We ran r2SCAN-D4//ωB97X-D3(BJ) on the gas-phase reaction Si(CH3)2(N(CH3)2)2 + Si(CH3)(OSiH3)3 → Si(CH3)3(N(CH3)2) + Si(OSiH3)3(N(CH3)2) (second reactant: a molecular model of a methyl; surface modeled: a low-k organosilicate) (remark: not checked against measurements) and found that its ΔrH(298 K) is 3.8 kJ mol⁻¹.